Computed values

[r2SCAN ΔSCF on r2SCAN+rVV10 geometries] monoclinic HfO2(-111) hydroxylated to 2.3 bridged and 2.3 terminal OH groups/nm², C atom (in C9H17N2Zr; bonded to H, 2 C and Zr; one of 5 alike) of the adsorbed product of the step O-H* + ZrCp(NMe2)3 → O-Zr(C5H5)(NMe2)2* + HNMe2, coverage 0.76 per nm² (remark: not checked against measurements; the product may have lower forms): core-level C 1s binding-energy shift (relative to C bonded to H, 2 C and Zr in gaseous ZrCp(NMe2)3) = -0.21 eV, initial-state part of the C 1s shift (relative to C bonded to H, 2 C and Zr in gaseous ZrCp(NMe2)3) = 0.62 eV, final-state (screening) part of the C 1s shift (relative to C bonded to H, 2 C and Zr in gaseous ZrCp(NMe2)3) = -0.83 eV
[PBEsol ΔSCF on r2SCAN+rVV10 geometries] Ir(111) (clean surface), C atom (in C14H17Ru; bonded to H, 2 C and Ru; one of 7 alike) of the adsorbed product of the step Ru(EtCp)2 → C14H17Ru* + H* (Ru(EtCp)2 dissociates at a C-H bond of an ethyl's CH3), coverage 0.98 per nm² (remark: not checked against measurements; the product may have lower forms; a charge-transfer final state, so the main line may lie higher): core-level C 1s binding-energy shift (relative to C bonded to H, 2 C and Ru in gaseous Ru(EtCp)2, the lower in binding energy of 2 such, after adding the adsorbate-free surface's work function) = 0.51 eV